First-principles data

Rb2GeTe3 (C2/m) / r2SCAN+rVV10 / average QTAIM charge of Rb 0.80 e / average QTAIM charge of Ge 0.47 e / average QTAIM charge of Te -0.69 e
CdLi2SiO4 (Pnma) / DFT-HSE06 / calculated minimum direct band gap 4.76 eV / calculated E_gap with SO coupling 4.61 eV
C18H16O5 (Cc) / r2SCAN+rVV10 / average QTAIM charge of C 0.27 e / average QTAIM charge of H 0.07 e / average QTAIM charge of O -1.17 e
La2MgZn3In4 (P-4m2) / DFT-r2SCAN / optical reflectivity R at 450 nm 57 % / optical reflectivity R at 550 nm 54 % / optical reflectivity R at 633 nm 57 % / optical reflectivity R at 650 nm 58 %
Ga5AgBa7Se15 (P31c) / r2SCAN+rVV10 / Pugh's ductility index (B/G) 2.28 / longitudinal sound velocity 3.20 km/s / vt 1.68 km/s / average sound speed v_avg 1.88 km/s / Debye temperature TD 183 K / κ_min 0.39 W m⁻¹ K⁻¹
SnLiCsBr6 (P312), Sn-119 Mossbauer data / r2SCAN+rVV10 / Sn Mössbauer shift δ (w.r.t. CaSnO3 or SnO2) 1.04 mm/s / Mössbauer quadrupole splitting of tin 0.03 mm/s / electric field gradient (EFG) Vzz at tin nuclei -0.41 ×10²¹ V/m² / Sn-site field-gradient asymmetry parameter 0.00
PbAgCl3 (Cm) / r2SCAN+rVV10 / average QTAIM charge of Ag 0.62 e / average QTAIM charge of Pb 1.32 e / average QTAIM charge of Cl -0.65 e
Al2GaCu5 (I4/mmm) / DFT-r2SCAN / bulk modulus B0 143 GPa
HP2-SiS2 (P21/c) / r2SCAN shifted to the HSE06 gap / long-wavelength refractive index 2.18 / ε∞ 4.76 / real part of the complex refractive index at 589 nm 2.25 / zero-frequency electronic birefringence Δn(0) 0.075 / birefringence at 589 nm 0.080 / Abbe number (νd) 23
AlGaY4O (Cmcm) / DFT-r2SCAN / heat of formation -1.2 eV per atom
IrMgSc (I4mm) / DFT-r2SCAN / unscreened plasma frequency 0.82 eV / rms band velocity at the Fermi level 3.24 ×10⁵ m/s / ρ0λ product 279 ×10⁻¹⁶ Ω m² / minimum unscreened plasma frequency 0.69 eV / largest principal plasma frequency 1.03 eV / resistivity–mean free path product along the best axis 199 ×10⁻¹⁶ Ω m²
GaRu5Y6 (Immm) / DFT-r2SCAN / volume 20 Å^3/atom
ZnNi4Y2Ge3 (P-4m2) / DFT-r2SCAN / interband part of Im ε(ω) at a photon energy of 3 eV 8.2 / interband part of Im ε(ω) at a photon energy of 5 eV 7.6
Bi2YLi2Na (P-3m1) / r2SCAN shifted to the HSE06 gap / ordinary refractive index at 589 nm 4.55 / refractive index along the c axis at 589 nm 3.85
RaSrAl4O8 (Imm2) / DFT-r2SCAN / shortest Al–O bond length 1.75 Å / shortest Sr–O bond length 2.55 Å / shortest Ra–O bond length 2.87 Å
Ba2PtSbN (P4/mmm) / r2SCAN+rVV10 / electric field gradient (EFG) Vzz at barium nuclei 12.2 ×10²¹ V/m² / Ba-site field-gradient asymmetry parameter 0.08 / size of the Ba NMR quadrupolar coupling CQ 69.8 MHz / highest Ba NQR frequency 34.9 MHz / electric field gradient (EFG) Vzz at antimony nuclei 36.0 ×10²¹ V/m² / Sb-site field-gradient asymmetry parameter 0.00
VMo2Si (Ama2) / DFT-r2SCAN / optical reflectivity R at 450 nm 59 % / optical reflectivity R at 550 nm 60 % / optical reflectivity R at 633 nm 62 % / optical reflectivity R at 650 nm 61 %
Ga4Ni2CoY (R-3m) / DFT-r2SCAN / average QTAIM charge of Y 1.66 e / average QTAIM charge of Co -0.21 e / average QTAIM charge of Ni -0.54 e / average QTAIM charge of Ga -0.09 e
ZrTi2PdN (P4/mmm) / DFT-r2SCAN / unscreened plasma frequency 3.41 eV / rms band velocity at the Fermi level 3.40 ×10⁵ m/s / ρ0λ product 16.1 ×10⁻¹⁶ Ω m² / minimum unscreened plasma frequency 3.37 eV / largest principal plasma frequency 3.49 eV / resistivity–mean free path product along the best axis 15.9 ×10⁻¹⁶ Ω m²
BiGaPd2Hf2 (I-42d) / DFT-r2SCAN / shortest Hf–Pd bond length 2.63 Å / shortest Pd–Ga bond length 2.68 Å / shortest Pd–Bi bond length 2.77 Å
Ti4Pd3Zn2 (P-3m1) / DFT-r2SCAN / small-sphere absorption in water over the 400–700 nm range 17 μm²/μm³ / small-sphere absorption in water over the 700–1350 nm range 4.7 μm²/μm³
YBaSe2 (R3m) / r2SCAN+rVV10 / unscreened plasma frequency 3.39 eV / rms band velocity at the Fermi level 4.64 ×10⁵ m/s / ρ0λ product 21.5 ×10⁻¹⁶ Ω m² / minimum unscreened plasma frequency 2.47 eV / largest principal plasma frequency 3.76 eV / resistivity–mean free path product along the best axis 18.1 ×10⁻¹⁶ Ω m²
Al2YSi2 (P-3m1) / DFT-r2SCAN / average QTAIM charge of Y 1.63 e / average QTAIM charge of Al 1.81 e / average QTAIM charge of Si -2.63 e
MnSnVSe3 (Cmcm) / DFT-r2SCAN / density of states at the Fermi energy 0.38 per eV per atom